amorphous In-Ga oxide (In:Ga = 1:1), O atom (bonded to 2 In and 1 Ga; 2.54 Å from the defect) at interstitial H (charge +1; as a hydroxyl; nearest metals In at 2.6 Å, In at 2.7 Å, Ga at 2.8 Å, In at 2.8 Å and Ga at 2.9 Å)
functional: HSE06 on r²SCAN geometries
remark: such values missed their lab check; a learned potential made the glass
¹⁷O quadrupolar coupling constant C_Q: 4.10 MHz

amorphous multicomponent oxide with In, Ga and Zn cations in a mole ratio of 1:3:6, O atom (bonded to 2 Ga and 1 Zn; 3.12 Å from the defect) at an O vacancy (charge +2; the missing O was bonded to 1 Ga and 2 Zn; nearest metals Zn at 1.9 Å, Ga at 2.4 Å, Zn at 2.5 Å, Ga at 2.8 Å and Zn at 3.6 Å)
functional: LAK on r²SCAN geometries
remark: such values missed their lab check; a learned potential made the glass
¹⁷O quadrupolar coupling constant C_Q: 4.59 MHz

amorphous InGaZnO₄ cooled from the melt at 270 K/ps, O atom (bonded to 3 In and 1 Ga; 3.01 Å from the defect) at an O vacancy holding two H (charge +2; as one H on metal and a hydroxyl; the missing O was bonded to 1 In, 1 Ga and 2 Zn; nearest metals Ga at 1.8 Å, In at 2.1 Å, Zn at 2.4 Å, Zn at 2.5 Å and In at 3.5 Å)
functional: LAK on r²SCAN geometries
remark: such values missed their lab check; a learned potential made the glass
¹⁷O quadrupolar coupling constant C_Q: 2.77 MHz

amorphous multicomponent oxide with In, Ga and Zn cations in a mole ratio of 5:1:6, O atom (bonded to 3 Zn at 1.87 to 1.93 Å), defect-free, quenched sample 3
functional: DFT-r2SCAN
remark: such values missed their lab check; a learned potential made the glass
¹⁷O quadrupolar coupling constant C_Q: -2.54 MHz
asymmetry parameter η of the electric field gradient tensor: 0.80